{"compound": "gaseous VOBr3", "system": "name: tribromooxovanadium", "method": "B2GP-PLYP-D3(BJ)//ωB97X-D3(BJ)", "remark": "not checked against measurements", "adiabatic ionization energy [eV]": 10.53, "vertical electron affinity [eV]": 2.29, "adiabatic electron affinity [eV]": 2.85, "anion vertical detachment energy [eV]": 3.04}
{"compound": "gaseous RuCp", "system": "name: (cyclopentadienyl)ruthenium", "method": "B2GP-PLYP-D3(BJ)//ωB97X-D3(BJ)", "remark": "not checked against measurements", "adiabatic ionization energy [eV]": 5.60, "vertical electron affinity [eV]": 0.48}
{"compound": "gaseous CH2FCHF2", "system": "name: 1,1,2-trifluoroethane", "method": "r2SCAN-D4//ωB97X-D3(BJ)", "adiabatic ionization energy [eV]": 11.03}
{"compound": "gaseous Ni(OMe)2", "system": "name: dimethoxonickel", "method": "ωB97M-V//ωB97X-D3(BJ)", "remark": "not checked against measurements; a ground state's spin is unsure", "adiabatic ionization energy [eV]": 9.17}
{"compound": "gaseous BHI2", "system": "name: diiodoborane", "method": "ωB97M-V//ωB97X-D3(BJ)", "remark": "not checked against measurements", "adiabatic ionization energy (the cation is rearranged) [eV]": 9.44, "vertical electron affinity [eV]": 0.64, "adiabatic electron affinity [eV]": 0.93, "anion vertical detachment energy [eV]": 1.66}
{"compound": "gaseous BH2(NEt2)", "system": "name: (diethylamino)borane", "method": "r2SCAN-D4//ωB97X-D3(BJ)", "remark": "not checked against measurements", "adiabatic ionization energy [eV]": 8.62}
{"compound": "gaseous CFI2", "system": "name: fluorodiiodomethyl radical", "method": "CCSD(T)//ωB97X-D3(BJ)", "adiabatic ionization energy [eV]": 7.65}
{"compound": "gaseous La(NH2)", "system": "name: amidolanthanum", "method": "PBE0-D3(BJ)//ωB97X-D3(BJ)", "remark": "not checked against measurements", "adiabatic ionization energy [eV]": 5.22, "vertical electron affinity [eV]": 0.48, "adiabatic electron affinity [eV]": 0.51, "anion vertical detachment energy [eV]": 0.58}
{"compound": "gaseous AlO2", "system": "name: aluminium dioxide", "method": "r2SCAN-D4//ωB97X-D3(BJ)", "remark": "not checked against measurements; a ground state's spin is unsure", "adiabatic ionization energy (the cation is rearranged) [eV]": 10.15}
{"compound": "gaseous SnCl3(OEt)", "system": "name: trichloro(ethoxo)tin", "method": "PBE0-D3(BJ)//ωB97X-D3(BJ)", "remark": "not checked against measurements; the ion is at best metastable", "adiabatic ionization energy [eV]": 9.65}
{"compound": "gaseous SiHBr2", "system": "name: dibromosilyl radical", "method": "r2SCAN-D4//ωB97X-D3(BJ)", "adiabatic ionization energy [eV]": 7.75}
{"compound": "gaseous AlCl(NH2)2", "system": "name: diamidochloroaluminium", "method": "r2SCAN-D4//ωB97X-D3(BJ)", "remark": "not checked against measurements", "adiabatic ionization energy [eV]": 9.09}